Computed values

| Compound | Space group | System | Method | Remark | Result | experiment |
|---|---|---|---|---|---|---|
| trigonal MoReS3Se | P3m1 | neutral missing Re atom, supercell size: 24 atoms | PBE+D3(BJ) | - | density of states within about 0.4 eV of the Fermi level 0.314 states/eV per atom | - |
| TaNbVN3 | P3m1 | Hf substituting for Ta, 1 in 4 | r2SCAN | - | lattice constant a 2.901 Å; lattice constant c 8.408 Å; mean distance from the doped site to its 6 nearest neighbours 2.239 Å; change in volume per atom 0.711 % | - |
| InGa2Al2PAs4 | Cm | - | PBEsol+D3(BJ) | doubtful: it includes the strain energy of another functional's geometry | energy of mixing from In3Al2PAs4 and Ga3Al2PAs4 in the Cm structure 5.621 meV/atom | - |
| PtNiTe2 | P-3m1 | - | PBE | - | formation energy -0.2 eV/atom | - |
| monoclinic InGa5Se6 | Cm | freestanding sheet, 2-layer slab | LDA | doubtful | electron affinity 4.4 eV | - |
| Ta (elemental tantalum) | - | (111) slab, thickness of about 13 Å, with substitution of the outermost Ta by Nb | PBEsol | - | work function 3.7 eV | - |
| tetragonal Ge5Sn(1 0 0) surface | I-4m2 | 6.2 Å thick hydrogen-passivated film | PBEsol | - | ionization potential 4.5 eV | - |
| w-aluminium nitride(10-10) surface | - | 13.5 Å thin film | PBE | - | electron affinity 3.0 eV | AlN (wurtzite, P63mc): electron affinity 1.9 eV (298 K) |
| cubic TiTaNi4 | F-43m | neutral missing Ti atom, supercell size: 24 atoms | RPBE | - | density of states within about 0.4 eV of the Fermi level 1.120 states/eV per atom; net spin moment of the cell 0.001 μB; largest spin moment on one atom 0.000 μB | - |
| monoclinic HfTiO4 (hafnium titanate) | Pc | neutral missing Hf atom, supercell size: 24 atoms | r2SCAN | - | net spin moment of the cell 4 μB; largest spin moment on one atom 0.622 μB | - |
| LuSc7Te | P-6 | - | WC | - | density of states within about 0.4 eV of the Fermi level 1.200 states/eV per atom | - |
| sinoite (disilicon dinitride oxide) | - | substitutional Ge impurity at the Si site, substitution level 1/12 | PBE | - | lattice constant a 9.004 Å; lattice constant b 5.569 Å; lattice constant c 4.919 Å; mean distance from the doped site to its 4 nearest neighbours 1.818 Å; change in volume per atom 1.302 % | - |
| half-Heusler NiMnSb(1 1 0) surface | - | 6.2 Å thin film | LDA | doubtful: the average over energy may be far from the value at the Fermi level itself, and can even change the other way | spin polarisation near the Fermi level 19.63 % | - |
| BaSr2Ti3O9 | P-3m1 | - | PBE | doubtful: the cell and its end members may not have kept one structure | energy of mixing from BaTiO3 and SrTiO3 in the Pm-3m structure 3.853 meV/atom | - |
| rhombohedral AgTaO3 (silver tantalate) | R-3c | - | mBJ | - | calculated widest gap near the Fermi level 2.293 eV; calculated gap between filled and empty levels 2.293 eV | - |
| HfSe3 (hafnium triselenide) | - | freestanding sheet | r2SCAN | - | highest zone-centre vibration of the computed cell 298.8 cm⁻¹ | - |
| monoclinic Hg4ZnCdTe6 | C2 | - | RPBE | doubtful | hole mass (harmonic mean over directions) 0.515 m_e | - |
| monoclinic Mn2SiGe | P21 | - | LDA | doubtful: it includes the strain energy of another functional's geometry | formation energy -0.3 eV/atom | - |
| rhombohedral GeBi2Te4 | R-3m | freestanding sheet, 1L nanosheet | MACE-MPA-0 (machine-learned potential) | doubtful: it includes the strain energy of another functional's geometry | formation energy -0.2 eV/atom | - |
| monoclinic Al6As4SbP | Cm | - | PET-OMat-S (machine-learned potential) | - | bulk modulus 65 GPa | - |
| rhombohedral CdZnSeTe | R3m | substitutional Ga impurity at the Zn site, substitution level 1/7 | PBEsol | - | substitution energy 1.1 eV | - |
| cubic Ru2CoSn(1 1 0) surface | Fm-3m | 4.3 Å thin film | PET-OMat-S (machine-learned potential) | - | surface energy 1.4 J/m2 | - |
| monoclinic Ga4Al2Sb3As3(0 1 0) surface | Cm | 12.5 Å thin film | PBEsol | - | ionization potential 4.7 eV | - |
| Ti2CN | R-3m | - | r2SCAN | - | density of states within about 0.4 eV of the Fermi level 0.302 states/eV per atom | - |
| Co | - | (111) film, about 8 Å thick, with Ag for the outermost Co | PBEsol | doubtful | work function 5.0 eV | - |
| rhombohedral Cd5ZnSe6 | R3 | neutral missing Cd atom (site 3 of 3), 24-site supercell, all Δμ = 0 relative to the elemental phases | PBE | - | formation energy 3.4 eV | - |
| monoclinic GaAl3N4 | Cm | - | PBE | - | shortest distance between two atoms 1.893 Å | - |
| monoclinic HfO2 | P21/c | (001) surface, 13.2 Å film | HSE06+D3(BJ) | - | calculated band gap 5.3 eV | bulk HfO2 (monoclinic, P21/c): band gap 5.7 eV |
| monoclinic HfZrS4 | C2/m | freestanding sheet, 2-layer slab | HSE06 | - | calculated band gap 1.8 eV | - |
| tetragonal GeSi3O8 | P-4 | - | HSE06@PBE | - | calculated widest gap near the Fermi level 7.107 eV; calculated gap between filled and empty levels 7.107 eV | - |
| orthorhombic Ga3As2Sb(0 1 0) surface | Imm2 | 18.5 Å thin film | PBEsol | - | surface energy 0.7 J/m2 | - |
| tetragonal SnSiO4 | P-421m | neutral missing O atom (next to 2 Si and 1 Sn), 24-site supercell, all Δμ = 0 relative to the elemental phases | r2SCAN | - | formation energy 4.6 eV | - |